{"formula": "BaGaPO", "sg": "P3m1", "xc": "PBEsol", "volume [Å³ per atom]": 21.4}
{"formula": "WNbAsP", "sg": "Imm2", "xc": "r2SCAN+D3(BJ)-ATM", "volume [Å³ per atom]": 15.8}
{"formula": "GaMo2C", "sg": "P-6m2", "xc": "HSE06", "remark": "doubtful: it includes the strain energy of another functional's geometry", "energy relative to the R3m structure [meV/atom]": 77.54}
{"formula": "GaCu6Ge", "sg": "P-6m2", "case": "using the Cu6SnGe cell parameters", "xc": "PBEsol", "phonon-limited resistivity at 300 K [μΩ cm]": 9.3}